## ZrP in Fm-3m, under 2.5 GPa
GGA-PBEsol results
remark: without LO-TO splitting
highest Γ-point phonon frequency: 344 cm^-1

## AgSbSeTe in P3m1, +1% (0001) biaxial strain
GGA-PBE results
remark: without LO-TO splitting
highest Γ-point phonon frequency: 142 cm^-1

## PdPt3O3Te in Pm
MACE-MPA-0 (machine-learned potential) results
remark: doubtful: it relaxed to a cell whose proportions differ from the given one's by over 8%; without LO-TO splitting
highest Γ-point phonon frequency: 483 cm^-1

## ordered W0.5Mo0.5O3 in Amm2, (001) plane strained biaxially by +2%, remaining dimensions unchanged
GGA-PBEsol results
remark: without LO-TO splitting
highest Γ-point phonon frequency: 900 cm^-1